DFT results

Within r2SCAN meta-GGA, the complex formed by a P dopant on a Si site and a Ge dopant on a Si site in β-trisilicon tetranitride (charge state +1) is found to have a Bader charge of N (one atom 2.9 Å from the defect's centre) of -2.25 e, a Bader charge of N (one atom 3.0 Å from the defect's centre) of -2.09 e, a Bader charge of Si (mean over 2 atoms 3.6 Å from the defect's centre) of 3.11 e, a Bader charge of Si (mean over 2 atoms 3.9 Å from the defect's centre) of 3.12 e, a Bader charge of Si (one atom 4.2 Å from the defect's centre) of 3.11 e and a Bader charge of Si (one atom 4.4 Å from the defect's centre) of 3.11 e.